## amorphous In-Ga mixed oxide with a molar In-to-Ga ratio of 3:1, O atom (neighbours In at 2.06 Å (which has 5 O), In at 2.07 Å (6 O), In at 2.10 Å (6 O)), defect-free, quenched sample 4, 1 eV broadening, energy scale calibrated to ZnO's measured peak
LAK with a full core hole on r2SCAN geometries results
remark: not checked against measurements; a learned potential made the glass
X-ray absorption cross-section σ at O K-edge peak 1 of 2: 1.00 Mb
O K-edge XAS intensity at the top of peak 2 of 2 (as a cross section): 0.90 Mb